Computed values

SiH3(NiPr2) at bare θ-TaN(0001) with Ta termination, adsorbed as the whole molecule, 1.12 per square nanometre | r²SCAN+rVV10 (remark: the surface is metastable, as it has a lower form; at best metastable, as a reacted form is lower in r2SCAN+rVV10) | shortest bond from adsorbate Si to surface Ta: 2.58 Å | shortest bond from adsorbate N to surface Ta: 2.37 Å | shortest bond from adsorbate H to surface Ta: 1.86 Å | largest change in Si-H bond length on adsorption: 0.227 Å | largest change in Si-N bond length on adsorption: 0.166 Å | largest change in C-N bond length on adsorption: 0.050 Å
(CH3)2NNH2(ads) on Ni(111) | rev-vdW-DF2 (remark: this method missed its lab check) | adsorption energy (negative if bound): -1.42 eV | formation energy (against CH4(g), NH3(g) and H2(g)): 1.98 eV
zinc-blende gallium(III) phosphide (F-43m, No. 216), Zr substituting for Ga, charge state +1, free-carrier scattering neglected, defect concentration 1 × 10²⁰ cm⁻³, T = 300 K, RTA | r²SCAN + T-matrix and Boltzmann transport (remark: this method missed its lab check on dopants that give free carriers; the defect's scattering is probably a little low) | phonon frequency (below which 50% of the heat is carried): 1.5 THz | phonon mean free path (below which 50% of the heat is carried): 480 nm
reaction Mo(N(CH3)2)4(g) + 20/3 O3(g) → Mo(s) + 8 CO2(g) + 12 H2(g) + 4 NO(g) | ωB97M-V with measured sublimation enthalpies (remark: this method missed its lab check) | reaction enthalpy at 298 K: -41.54 eV
gas-phase reaction PhEt → cyclo[C(CH2)CHCHCHCHCH] + CH3, PhEt: ethylbenzene | r²SCAN+rVV10//PBE0-D3(BJ) | reaction enthalpy at 298 K: 288.1 kJ/mol
Si-Si bond oxidation by H2O2 in water (silicon cluster model Si(SiH3)F2-SiH3), multistep oxidation in 1 M etchant with 3 extra explicit solvent waters | DLPNO-CCSD(T)/CBS//B3LYP-D4 plus ωB97M-V/SMD solvation (remark: this method missed its lab check; the change with temperature is unreliable) | log10 of the Eyring rate per bond in s⁻¹ (80 °C, 1 mol/L of etchant): 0.8
gas-phase dissociative ionization e⁻ + TiMe3 → TiMe2 + CH3⁺ + 2 e⁻ | B2GP-PLYP-D3(BJ)//ωB97X-D3(BJ) (remark: not checked against measurements) | thermochemical threshold energy at 0 K: 12.47 eV
amorphous InGaZnO4 cooled from the melt at 270 K/ps, O atom (bonded to 3 In and 1 Zn; 2.88 Å from the defect) at an O vacancy (charge +2; the missing O was bonded to 1 In, 1 Ga and 1 Zn; nearest metals In at 2.6 Å, Zn at 2.7 Å, Zn at 2.8 Å, Ga at 2.9 Å and In at 3.1 Å) | LAK on r²SCAN geometries (remark: such values missed their lab check; a learned potential made the glass; includes a lasting rearrangement of the glass) | quadrupole coupling C_Q of ¹⁷O: 1.99 MHz
SiO2(101) (α-cristobalite, 4.9 F/nm²), etch step (*O)3SiF + ClF3(g) → (*O)2SiF2 + *OClF2 (ClF3 breaking the Si-O back bond), simulation cell of 1.63 nm² | r²SCAN+rVV10 | Si-F distance at the transition state (a bond that the reaction forms): 1.74 Å | O-Cl distance at the transition state (a bond that the reaction forms): 2.17 Å | F-Cl distance at the transition state (a bond that the reaction breaks): 2.08 Å | Si-O distance at the transition state (a bond that the reaction breaks): 1.80 Å
gas-phase reaction MoO2H2 → MoO2H + H | a collision-limit estimate on CCSD(T)//PBE0-D3(BJ) (remark: not checked against measurements) | log10 of an upper bound on the high-pressure rate constant in s⁻¹ (200 °C): -16.1 | log10 of an upper bound on the high-pressure rate constant in s⁻¹ (300 °C): -10.3 | log10 of an upper bound on the high-pressure rate constant in s⁻¹ (400 °C): -6.2
1.5×10²¹ cm⁻³ Sb-doped Si3Ge (P-4m2 host, Si-site dopant fraction 4.17%), ordered alloy, periodic array of neutral dopants, site beside 2 Si and 2 Ge, at the undoped r2SCAN lattice, site symmetry mm2, no spin-orbit coupling | HSE06 on r²SCAN geometries (remark: this method missed its lab check; another form is close in energy, and other methods may prefer it; the sampled k-points may miss some valleys) | Fermi level above the valence band edge: 1.370 eV | optical effective mass of the electrons: 0.442 m_e | unscreened plasma energy: 2.17 eV
amorphous indium zinc oxide with an atomic In:Zn ratio of 1:5, O atom (bonded to 1 In and 3 Zn; 3.50 Å from the defect) at an O vacancy holding one H (charge -1; as H on metal; the missing O was bonded to 3 In; nearest metals In at 2.1 Å, In at 2.1 Å, In at 2.3 Å, In at 3.5 Å and Zn at 3.5 Å) | LAK on r²SCAN geometries (remark: such values missed their lab check; a learned potential made the glass; it may ionize in a larger cell; metals trap two of the electrons, and in HSE06 such forms are almost never as stable as charge +1) | quadrupole coupling C_Q of ¹⁷O: 2.74 MHz
amorphous HfO2 with 6.7 OH/nm², reaction C3H7Cl2Si* + H* → C3H8 + Cl2Si* at a full inhibitor layer of trichloro(propyl)silane (bound by Si(nPr)Cl3 + H* → SiC3H7Cl2* + HCl; 2.5 per nm²), A = 1.19 nm² per cell | r²SCAN+rVV10 (remark: one patch of a glass that a learned potential made) | Bader charge of the reacting O atom at the transition state: -1.30 e | Bader charge of the reacting H atom at the transition state: 0.06 e | Bader charge of the reacting Si atom at the transition state: 3.03 e | Bader charge of the reacting C atom at the transition state: -0.16 e
the gas-phase dissociative ionization e⁻ + CH2=CF → C2HF + H⁺ + 2 e⁻, parent molecule: 1-fluorovinyl radical | r²SCAN-D4//ωB97X-D3(BJ) (remark: not checked against measurements) | thermochemical threshold energy at 0 K: 16.07 eV
W (110), bare, reaction Mo(NtBu)2(NMe2)2 → Mo(NtBu)(NMe2)2* + NtBu* (Mo(NtBu)2(NMe2)2 = bis(tert-butylimido)bis(dimethylamido)molybdenum) at a full inhibitor layer of trimethoxy(propyl)silane (bound by Si(nPr)(OMe)3 → SiC5H13O2* + CH2O* + ½ H2; 2.0 per nm²), less one molecule per cell,, lateral cell area 1.48 nm², under 10 Pa of gas | transition-state theory on rev-vdW-DF2//r²SCAN+rVV10 (remark: not checked against measurements; a higher saddle may lie on the way; the reference layer relaxed to a lower form; with estimated vibrations) | log10 of the rate constant of the reaction from the adsorbed state in s⁻¹ (250 °C): -4.0
hydroxylated β-Ga2O3(010), with 5.8 terminal OH and 5.8 bridging OH per nm², after adsorbing 4.4 HCl per nm², reaction HCl(g) → HCl(surface, split or whole), 1.37 nm² cell | r²SCAN+rVV10 (remark: not checked against measurements) | mean reaction energy (from zero up to this coverage): -1.29 eV | mean reaction energy (from 2.9 per nm² up to this coverage): -0.94 eV
adsorbed HCl on Si(111):OH with every surface Si site bearing one OH, adsorbed as the whole molecule, 0.87 per square nanometre | r²SCAN+rVV10 (remark: not checked against measurements; partly dissociated, with a bond stretched by over 18%; an idealized termination) | adsorption energy (negative if bound): -0.56 eV
one Ga atom on free-standing graphene with a four-atom vacancy (one C plus its three nearest neighbours removed) whose 6 rim atoms each carry one H | rev-vdW-DF2 on r²SCAN+rVV10 geometries (remark: not checked against measurements) | barrier to pass through the sheet from where it lands: 1.58 eV
N2H4 adsorbed on Ir(111) already carrying 7.8 F adatoms per square nanometre, in-plane cell area 1.03 nm² | RPBE//rev-vdW-DF2 (remark: the same calculation in rev-vdW-DF2 missed its lab check on clean surfaces) | adsorption energy (negative if bound): -2.65 eV | change in adsorption energy from the clean surface (positive if weaker): -1.91 eV
the gas-phase reaction Hf(MeCp)2(CH3)2 + Si(NH2)4 → Hf(NHSi(NH2)3)(MeCp)(CH3)2 + MeCpH, second reactant: a molecular model of an amino group; surface modeled: silicon nitride; MeCpH: 1-methylcyclopentadiene | transition-state theory with Eckart tunneling on ωB97M-V//ωB97X-D3(BJ) (remark: not checked against measurements; another of the model's groups binds in the highest saddle, which may lie too low) | log10 of the rate constant in cm³ molecule⁻¹ s⁻¹ (100 °C, high-pressure limit): -29.3 | log10 of the rate constant in cm³ molecule⁻¹ s⁻¹ (200 °C, high-pressure limit): -26.7 | log10 of the rate constant in cm³ molecule⁻¹ s⁻¹ (300 °C, high-pressure limit): -24.9 | log10 of the rate constant in cm³ molecule⁻¹ s⁻¹ (400 °C, high-pressure limit): -23.6
[AuCl2(H2O)2]⁺(aq) = [AuCl2(OH)(H2O)](aq) + H⁺(aq) | ωB97M-V/SMD//B3LYP-D4 with 12 explicit outer waters (remark: this method missed its lab check; the method's mean absolute error on like measurements is 1.6 log units) | pKa at 25 °C: 0.0 | standard Gibbs energy of reaction at 25 °C: 0.2 kJ/mol
gaseous IrH(CO)4, name: tetracarbonylhydridoiridium | binary-encounter-Bethe (BEB) theory on Hartree-Fock orbitals with an ωB97M-V threshold (remark: not checked against measurements; Hartree-Fock's electronic state may differ from DFT's) | electron-impact ionization rate coefficient (Maxwellian electrons, kT = 2 eV): 4e-16 m³/s | electron-impact ionization rate coefficient (Maxwellian electrons, kT = 3 eV): 2.8e-15 m³/s | electron-impact ionization rate coefficient (Maxwellian electrons, kT = 5 eV): 1.7e-14 m³/s | electron-impact ionization rate coefficient (Maxwellian electrons, kT = 10 eV): 9.1e-14 m³/s
SiCl2 on the Ni/Si-terminated NiSi(111) surface at an initial Si adatom coverage of 13.0 nm⁻², in-plane cell area 1.16 nm² | r²SCAN+rVV10//rev-vdW-DF2 (remark: the same calculation in rev-vdW-DF2 missed its lab check on clean surfaces) | adsorption energy (negative if bound): -2.31 eV | change in adsorption energy from the clean surface (positive if weaker): 0.49 eV
initially bare TiN(100), then modified (N replaced by 2 O: 5.6 per nm²), recoil ejection of O from the surface, kick along the outward normal to the O atom, which has 2 O-Ti bonds to the surface and lies 0.02 Å below the highest atom, 0.71 nm² cell at 0 K, one trajectory after a recoil of 11.93 eV | r²SCAN molecular dynamics | force pulling the O back (at 4.6 fs): 4.14 eV/Å | force pulling the O back (at 9.68 fs): 4.29 eV/Å | force pulling the O back (at 14.42 fs): 2.54 eV/Å | force pulling the O back (at 20.62 fs): 2.33 eV/Å | force pulling the O back (at 27.34 fs): 2.08 eV/Å | force pulling the O back (at 34.65 fs): 1.57 eV/Å